Simulation summary

Compound  Symmetry  Case  Theory  Formation enthalpy [eV atom⁻¹]  measured
SnGe2Si  Pna21, No. 33  -  r2SCAN  0.05  -
NiCoMnMo4B7N7SeS7Cl6  P-3, No. 147  -  r2SCAN+rVV10  -1.19  -
CuSe  F-43m  no spin  r2SCAN+rVV10  -0.17  CuSe (P63/mmc): formation enthalpy -39.5 kJ/mol (298 K)
NbSiO4  P1, No. 1  -  r2SCAN  -2.87  -
D03 Fe3Co  -  -  r2SCAN  -0.11  -
Na2ZnSnO4  I-42m, No. 121  -  r2SCAN  -1.69  -
La2MgNiO5  P-6m2, No. 187  -  r2SCAN+U  -2.85  -
Fe6H  P4/mmm  -  r2SCAN  0.02  -
AgBi2GaO5  P21  -  r2SCAN+rVV10  -1.29  -
Ti3CrN  Pm-3m, No. 221  -  r2SCAN  -0.76  -
MnAlSi  P4/nmm, No. 129  no spin  r2SCAN  -0.32  -
CdGa6GeAs8  F-43m, No. 216  -  LDA  -0.21  -
YCoNi4  F-43m  -  r2SCAN  -0.14  -
Pt4Si  Cmmm, No. 65  -  r2SCAN  -0.47  -
CoWO3(CO3)  P21/c, No. 14  -  r2SCAN+U+rVV10  -1.76  -
Ba2BeO3  P-1  -  r2SCAN  -2.83  -
Na2NbSbO6  R3  -  r2SCAN  -2.22  -
Mn2O3  Pbcn, No. 60  -  r2SCAN+U  -1.95  Mn2O3 (phase not stated): formation enthalpy -971 kJ/mol (298 K)
Fe6O8(OH)2·H2O  C2, No. 5  -  r2SCAN+U+rVV10  -1.50  -
Ba3Nb2Tc2O12  Pn-3m, No. 224  -  HSE06  -2.55  -
Ag2CuPO4  P-1  -  r2SCAN+rVV10  -1.30  -
Ho4Ga2AlSi2  Cmcm  -  r2SCAN  -0.77  -
Cu2Hg2SnO5  P1, No. 1  -  r2SCAN+rVV10  -0.93  -
Y4As2Se3  C2, No. 5  -  r2SCAN+rVV10  -2.03  -
AgCrVO4  P-1, No. 2  -  r2SCAN+U  -1.91  -
CuRuO3  P21/c  -  r2SCAN  -0.85  -
Mo5NiP2  P1  no spin  r2SCAN+rVV10  -0.34  -
CaBi(PO4)Cl2  P-1, No. 2  -  r2SCAN  -2.30  -
Ni2Ga2O5  P21/m, No. 11  -  r2SCAN+U  -1.76  -
Cu2GaRh3O7  P21/m, No. 11  no spin  r2SCAN+U  -1.07  -
LaYTiO5  Pnma, No. 62  -  r2SCAN  -3.65  -
InHfSbS5  P21/m  -  r2SCAN+rVV10  -0.97  -